- tetragonal CaLa4Se5 (space group I4/m, tetragonal), chlorine substitutional on selenium (next to 1 Ca and 5 La), sublattice concentration 1/15: PET-MAD-S 1.6 (machine-learned potential) substitution energy E_sub 0.96 eV
- Hf4NbN4 (space group I4/m), neutral Nb vacancy, 36-atom cell, from the pure elements: HSE06 (remark: doubtful: it includes the strain energy of another functional's geometry) ΔE_f 1.95 eV
- monoclinic ordered In0.25Ga0.75P0.875As0.125 (space group Cm, monoclinic), neutral antisite gallium on the phosphorus sublattice (site 2 of 5), supercell size: 32 atoms, reference: pure elements: HSE06 (remark: doubtful: it includes the strain energy of another functional's geometry) ΔE_f 2.56 eV
- BaCuMnSe3 (space group Cmcm), (110) surface, 3.8 Å film: PBEsol magnetic moment 0.67 μB per atom
- tetragonal BaPd3Ga4 (space group P4/mmm, tetragonal), neutral gallium-site vacancy, supercell size: 32 atoms, reference: pure elements: PET-OMat-S (machine-learned potential) ΔE_f 1.41 eV
- orthorhombic Ru2PtAl3 (space group Cmmm, orthorhombic): LDA (remark: doubtful: it includes the strain energy of another functional's geometry) formation energy -0.88 eV atom⁻¹
- tetragonal FeCoGa (space group I4mm, tetragonal): PBEsol+DMFT largest persistent d-electron local moment in the paramagnet 1.728 μB, instantaneous d-shell moment (maximum over sites) 2.278 μB
- rhombohedral Sc4Pt2AuAg (space group R-3m, rhombohedral), neutral interstitial hydrogen atom, supercell size: 32 atoms, reference: pure elements: SOGGA (remark: doubtful: it includes the strain energy of another functional's geometry) ΔE_f -0.25 eV